Calculated properties

## *NH3 + *O → *NH2 + *OH on W(110)
harmonic transition-state theory on rev-vdW-DF2 results
remark: this method missed its lab check on barriers
log10 of the backward rate constant in s⁻¹ (300 °C, per site at unit coverages): 8.5

## reaction tmeda* → CH3N(CH3)CH2CHN(CH3)CH3* + H* on Si-terminated NiSi2(111), tmeda: tetramethylethylenediamine
harmonic transition-state theory on RPBE//rev-vdW-DF2 results
remark: the barrier may be too low, as DFT didn't follow the whole path
log10 of the backward rate constant in s⁻¹ (300 °C, per site at unit coverages): 4.4
log10 of the reaction probability per collision from the gas (300 °C): -16.3

## the reaction SiBrI* → SiI* + Br* on Si-terminated tetragonal MoSi2(112)
harmonic transition-state theory on RPBE//rev-vdW-DF2 results
remark: the surface itself rearranges
log10 of the backward rate constant in s⁻¹ (300 °C, per site at unit coverages): 6.4

## I atom transfer from adsorbed SiHI2 to the Si-terminated TaSi2(10-12) surface, leaving SiHI*
harmonic transition-state theory on RPBE//rev-vdW-DF2 results
remark: the surface itself rearranges; no saddle, as the path falls straight to the products
log10 of the backward rate constant in s⁻¹ (300 °C, per site at unit coverages): 7.0

## the reaction SiHOCH3* → CH3O* + SiH* on Si-terminated NbSi2(10-12)
harmonic transition-state theory on r2SCAN+rVV10//rev-vdW-DF2 results
remark: the same calculation in rev-vdW-DF2 missed its lab check on barriers
log10 of the backward rate constant in s⁻¹ (300 °C, per site at unit coverages): 5.8

## the reaction MoO2(NH)Cl* → MoO2(HCl)N* on Mo/N-terminated β-Mo2N(001)
harmonic transition-state theory on RPBE//rev-vdW-DF2 results
log10 of the backward rate constant in s⁻¹ (300 °C): 11.5

## the reaction AlH3Br* → AlH3* + Br* on Mo(110)
harmonic transition-state theory on optB88-vdW//rev-vdW-DF2 results
remark: the same calculation in rev-vdW-DF2 missed its lab check on barriers; no saddle, as the path falls straight to the products; further bonds break past the saddle
log10 of the backward rate constant in s⁻¹ (300 °C, per site at unit coverages): 9.1

## H2* dissociation to 2 H* on Cp/Ru(0001) at 1.3 Cp/nm², 1.59 nm² surface supercell
harmonic transition-state theory on RPBE//rev-vdW-DF2 results
log10 of the backward rate constant in s⁻¹ (300 °C, per site at unit coverages): 7.3
log10 of the reaction probability per collision from the gas (300 °C, if the layer doesn't block it): -0.2

## CHCCCHC* dissociation to CHCC* and CHC* on the silicon-terminated (021) surface of C49-phase TiSi2 (a < c < b setting)
harmonic transition-state theory on RPBE//rev-vdW-DF2 results
log10 of the backward rate constant in s⁻¹ (300 °C, per site at unit coverages): 4.6

## elementary step Al(C2H5)2* + CuI* → Al(C2H5)2I* + Cu* on Al-terminated θ-CuAl2(001)
harmonic transition-state theory on optB88-vdW//rev-vdW-DF2 results
remark: the same calculation in rev-vdW-DF2 missed its lab check on barriers; the surface itself rearranges
log10 of the backward rate constant in s⁻¹ (300 °C, per site at unit coverages): 5.9

## fragmentation of Ta(CH3C(CH2)CH3)Cl4 into TaCl4 and CH3C(CH2)CH3 (all adsorbed) on the aluminum-terminated (110) facet of Al3Ta
harmonic transition-state theory on r2SCAN+rVV10//rev-vdW-DF2 results
remark: the same calculation in rev-vdW-DF2 missed its lab check on barriers; the program warned about an electronic state
log10 of the backward rate constant in s⁻¹ (300 °C, per site at unit coverages): 1.2

## reaction Cu(hfac)(vtms)* → Cu(vtms)* + hfac* on Cu(111), hfac: hexafluoroacetylacetonate, vtms: vinyltrimethylsilane, SiC5H12
harmonic transition-state theory on RPBE//rev-vdW-DF2 results
remark: a lower minimum than the products' lies just after the saddle
log10 of the backward rate constant in s⁻¹ (300 °C, per site at unit coverages): 12.5

## NH3(a) + O(a) → NH2(a) + OH(a) step at the silicon-terminated (011) plane of IrSi (indexed with b < a < c)
harmonic transition-state theory on optB88-vdW//rev-vdW-DF2 results
remark: the same calculation in rev-vdW-DF2 missed its lab check on barriers; the saddle is mainly another motion than the bond's breaking
log10 of the backward rate constant in s⁻¹ (300 °C, per site at unit coverages): 2.3

## the reaction Mo(PF3)5* → Mo(PF3)4* + PF3* on Si-terminated Mo3Si(110)
harmonic transition-state theory on optB88-vdW//rev-vdW-DF2 results
remark: the same calculation in rev-vdW-DF2 missed its lab check on barriers
log10 of the backward rate constant in s⁻¹ (300 °C, per site at unit coverages): -2.4

## C4* (star) → CCC* + C* on Ir(211), star-C4: three bare carbon atoms around a fourth
harmonic transition-state theory on optB88-vdW//rev-vdW-DF2 results
remark: the same calculation in rev-vdW-DF2 missed its lab check on barriers
log10 of the backward rate constant in s⁻¹ (300 °C, per site at unit coverages): -1.3

## the reaction NiCl2* + SiH3* → NiCl* + SiH3Cl* on Ni/Si-terminated NiSi(111)
harmonic transition-state theory on rev-vdW-DF2 results
remark: this method missed its lab check on barriers; further bonds break past the saddle
log10 of the backward rate constant in s⁻¹ (300 °C, per site at unit coverages): 13.1